Calculated properties

We ran r2SCAN+rVV10 on orthorhombic Sr3TaAs4 (#62) and found that its formation energy per atom is -1.07 eV/atom.
When monoclinic Rb3ReBr2F6 (#12) is calculated with r2SCAN, the formation energy per atom is -2.37 eV/atom.
When Ba3Sn2Sb2 (C2/m) is calculated with r2SCAN+rVV10, the formation energy per atom is -0.98 eV/atom.
We ran r2SCAN on cubic LuAuSn (#216) and found that its formation energy per atom is -0.88 eV/atom.
We ran r2SCAN+U+rVV10 on triclinic CsCuMnBr6 (#1) and found that its formation energy per atom is -0.99 eV/atom.
When tetragonal Fr3OsO4 (#139) is calculated with r2SCAN, the formation energy per atom is -1.43 eV/atom.
We ran r2SCAN on tetragonal La4W3N10 (#139) and found that its formation energy per atom is -1.24 eV/atom.
We ran r2SCAN+U on monoclinic In3NpF7 (#8) and found that its formation energy per atom is -2.74 eV/atom.
We ran r2SCAN on Am2O2S (P-3m1) and found that its formation energy per atom is -2.93 eV/atom.
When CaScRh4 (F-43m) is calculated with r2SCAN, the formation energy per atom is -0.58 eV/atom.
We ran r2SCAN+U on monoclinic RaV(PO4)2 (#12) and found that its formation energy per atom is -2.79 eV/atom.
When monoclinic NiNb2O6 (#12) is calculated with r2SCAN+U, the formation energy per atom is -2.59 eV/atom.